With PBEsol on HSE06 geometries, we obtain for a Sb<sub>Sn</sub>-Al<sub>Sn</sub> pair in cassiterite (tin dioxide) (charge +1, spin 1/2, about C1 symmetry, nucleus: Sb with 6 O at 1.99 to 2.02 Å, part of the defect, 4.14 Å from the atom with the most spin) an electric quadrupole coupling eQV_zz/h of the antimony-121 nucleus of -55.8 MHz and a N↑ − N↓ in the atom's Voronoi cell of -0.001 electrons.